GeTiO3 (space group P2_1/m) | r²SCAN+rVV10 | volumetric mass density: 4.218 g/cm^3 | nearest-neighbor distance averaged over all atoms: 1.831 Å | lattice parameter a: 6.160 Å | b lattice parameter: 3.491 Å | lattice parameter c: 6.831 Å | conventional unit cell angle β: 115.4 °
TaSiSb (space group P4/nmm) | r2SCAN meta-GGA | volumetric mass density: 10.06 g/cm^3 | nearest-neighbor distance averaged over all atoms: 2.700 Å | lattice parameter a: 3.658 Å | lattice parameter c: 8.156 Å | avg. NN distance at the Sb site (9 neighbors): 3.033 Å
W3NbSi2C6 (space group P3m1) | r2SCAN meta-GGA | volumetric mass density: 8.774 g/cm^3 | nearest-neighbor distance averaged over all atoms: 1.972 Å | lattice parameter a: 3.155 Å | lattice parameter c: 16.97 Å | avg. NN distance at the Nb site (4 neighbors): 2.077 Å
Y4CS3 (space group I4/mmm) | r2SCAN meta-GGA | volumetric mass density: 4.770 g/cm^3 | nearest-neighbor distance averaged over all atoms: 2.615 Å | lattice parameter a: 5.441 Å | lattice parameter c: 10.91 Å | d_avg (Y site to first-shell neighbours): 2.681 Å